Task: estimate the LDA+U result for I6Mg2Mn (space group P-31m, No. 162).
Answer: maximum spin magnetic moment on a single atom 4.551 μ_B

Task: estimate the HISS result for the OSc2Zr(11-20) surface (space group P63/mmc, No. 194) (6.3 Å film).
Answer: E_vac − EF 3.34 eV